Q: What does DFT-PBEsol give for the A step (close-packed, with a square microfacet) on the (111) surface of NiSi2 (fluorite structure, unreconstructed, terrace ending in a whole Si-Ni-Si layer, one layer high, from the vicinal (223) surface with terraces 15.4 Å wide, lowest-energy edge termination in PBEsol at midway chemical potentials, whose least coordinated atom is Si with 5 neighbours, stoichiometric, mean over the Si atoms with 6 neighbours within 2.80 Å)?
A: The displacement Δz from the ideal bulk site along the outward normal of the vicinal surface is -0.10 Å and the average change from bulk in the lengths of bonds to neighboring atoms is -1.8 %.

Q: What does DFT (r2SCAN) give for the (110) surface of Ru (Fm-3m) (16.1 Å slab, relaxed in the 1×1 cell, cut between atomic planes 1.34 Å apart, for the outermost Ru atom)?
A: The outward relaxation relative to the bulk-terminated position is -0.15 Å, the lateral atomic relaxation from the bulk-truncated position is 0.00 Å, the Bader effective charge Q is -0.05 e and the closest Ru–Ru separation is 2.536 Å.

Q: What does DFT-PBEsol give for the [1-10] step on the (110) surface of RuAl (Pm-3m, no. 221) (unreconstructed, one layer high, from the vicinal (3 3 -1) surface with terraces 8.9 Å wide, second lowest-energy edge termination in PBEsol at midway chemical potentials, whose least coordinated atom is Ru with 7 neighbours, with 0.5 fewer Al atoms per period than the crystal and its terraces would have, for the Ru atom with 7 neighbours within 3.09 Å)?
A: The displacement Δz from the ideal bulk site along the outward normal of the vicinal surface is -0.34 Å, the average change from bulk in the lengths of bonds to neighboring atoms is -5.6 % and the centre of gravity of the occupied d states referenced to the Fermi energy is -2.04 eV.

Task: estimate the DFT (r2SCAN) result for the (10-11) surface of Al2O3 (R-3c) (corundum-type structure, 15.7 Å slab, relaxed in the 1×1 cell, cut between atomic planes 0.44 Å apart, with O outermost on both sides, for the Al atom 0.72 Å below the outermost atom).
Answer: outward relaxation relative to the bulk-terminated position -0.23 Å, lateral atomic relaxation from the bulk-truncated position 0.05 Å, Bader effective charge Q 2.47 e and d_min(Al-O) 1.705 Å

Q: What does DFT-PBEsol give for the [1-10] step on the (110) surface of Ta (Im-3m, no. 229) (unreconstructed, one layer high, from the vicinal (3 3 -2) surface with terraces 4.9 Å wide, for the Ta atom with 9 neighbours within 3.41 Å)?
A: The displacement Δz from the ideal bulk site along the outward normal of the vicinal surface is -0.10 Å, the average change from bulk in the lengths of bonds to neighboring atoms is -1.8 % and the centre of gravity of the occupied d states referenced to the Fermi energy is -1.53 eV.

Q: What does DFT-PBEsol give for the step along [010] on the Al-ended (100) surface of NiAl (Pm-3m) (unreconstructed, one layer high, from the vicinal (201) surface with terraces 5.7 Å wide, second lowest-energy edge termination in PBEsol at midway chemical potentials, whose least coordinated atom is Al with 6 neighbours, with 0.5 more Al atoms per period than the crystal and its terraces would have, for the Ni atom with 13 neighbours within 2.98 Å)?
A: The displacement Δz from the ideal bulk site along the outward normal of the vicinal surface is -0.02 Å, the average change from bulk in the lengths of bonds to neighboring atoms is -0.1 % and the centre of gravity of the occupied d states referenced to the Fermi energy is -2.33 eV.

Q: What does DFT (r2SCAN) give for a ZrC(211) slab (Fm-3m, no. 225) (15.4 Å slab, relaxed in the 1×1 cell, a cut that shares one atomic plane's atoms between the two sides, with C outermost on one side and Zr on the other, on the side cut with Zr outermost, for the C atom 0.76 Å below the outermost atom) (remark: may depend on the slab's thickness; a molecule has left the face, so the crystal has begun to decompose; r2SCAN probably overstates the clean faces' magnetism)?
A: The outward relaxation relative to the bulk-terminated position is 0.02 Å, the lateral atomic relaxation from the bulk-truncated position is 0.07 Å, the Bader effective charge Q is -1.98 e, the d_min(C-Zr) is 2.205 Å and the atomic magnetic moment is 0.02 μB.

Q: What does DFT (r2SCAN) give for a MoSi2(100) slab (I4/mmm, no. 139) (C11b structure, 16.0 Å slab, relaxed in the 1×1 cell, cut between atomic planes 1.60 Å apart, with Mo and Si outermost on both sides, for the Mo atom 1.52 Å below the outermost atom)?
A: The outward relaxation relative to the bulk-terminated position is -0.02 Å, the lateral atomic relaxation from the bulk-truncated position is 0.00 Å, the Bader effective charge Q is 0.03 e and the d_min(Mo-Si) is 2.6 Å.

Q: What does DFT (r2SCAN) give for an IrAl(100) slab (Pm-3m, no. 221) (17.9 Å slab, relaxed in the 1×1 cell, cut between atomic planes 1.50 Å apart, with Al outermost on one side and Ir on the other, on the side cut with Ir outermost, for the outermost Ir atom)?
A: The outward relaxation relative to the bulk-terminated position is -0.17 Å, the lateral atomic relaxation from the bulk-truncated position is 0.00 Å, the Bader effective charge Q is -1.44 e and the d_min(Ir-Al) is 2.454 Å.

Q: What does DFT (r2SCAN) give for the (211) surface of NbC (Fm-3m) (15.6 Å slab, relaxed in the 1×1 cell, a cut that shares one atomic plane's atoms between the two sides, with C outermost on one side and Nb on the other, on the side cut with C outermost, for the outermost C atom) (remark: may depend on the slab's thickness; r2SCAN probably overstates the clean faces' magnetism)?
A: The outward relaxation relative to the bulk-terminated position is -0.36 Å, the lateral atomic relaxation from the bulk-truncated position is 1.91 Å, the Bader effective charge Q is -0.89 e and the closest C–C separation is 1.327 Å.

Task: estimate the DFT (r2SCAN) result for a Si3N4(0001) slab (P63/m, no. 176) (β-Si3N4-type structure, 17.4 Å slab, relaxed in the 1×1 cell, cut between atomic planes 1.45 Å apart, with Si and N outermost on both sides, on one of the slab's two faces, for the outermost N atom) (remark: may depend on the slab's thickness).
Answer: outward relaxation relative to the bulk-terminated position 0.49 Å, lateral atomic relaxation from the bulk-truncated position 0.83 Å, Bader effective charge Q -2.16 e and d_min(N-Si) 1.622 Å

Task: estimate the DFT (r2SCAN) result for a WSi2(101) slab (I4/mmm, no. 139) (C11b structure, 17.8 Å slab, relaxed in the 1×1 cell, cut between atomic planes 0.98 Å apart, with Si outermost on both sides, for the Si atom 1.83 Å below the outermost atom).
Answer: outward relaxation relative to the bulk-terminated position 0.05 Å, lateral atomic relaxation from the bulk-truncated position 0.04 Å, Bader effective charge Q -0.07 e and closest Si–Si separation 2.523 Å